AlN(0001) with a 3:4 ratio of adsorbed F to top-layer Al, surface Al atom (bonded to 3 N, and to O of the adsorbate; 1.8 Å below the adsorbate-free surface's top heavy atom) beside intact adsorbed H2O, coverage 1.00 per nm²
functional: HSE06 ΔSCF on r²SCAN+rVV10 geometries
remark: its lab check passed, but had no case like this; the slab has an unscreened polarization field; the slab's own field lowers the top's lines by roughly 0.55 eV against the substrate's; a bond of the surface opens
binding energy offset of the aluminum 2p3/2 photoemission peak from the substrate's own peak: 0.30 eV

hydroxylated hexagonal La2O3(0001), with 10.0 OH per nm², Al atom (in CH3AlCl; bonded to C and Cl, and to 2 O of the surface) of the adsorbed product of the step O-H* + AlMe2Cl → O-AlMeCl* + CH4, coverage 0.83 per nm²
functional: r²SCAN ΔSCF on r²SCAN+rVV10 geometries
remark: not checked against measurements; one of several forms of this termination; the surface is metastable, as it has a lower form; the product may have lower forms; a little less sure, as it converged slowly
ΔBE(Al 2p3/2) vs. Al bonded to 2 C and Cl in AlMe2Cl(g): -3.26 eV
ΔE$_{FS}$ for Al 2p3/2 relative to Al bonded to 2 C and Cl in gaseous AlMe2Cl: -1.27 eV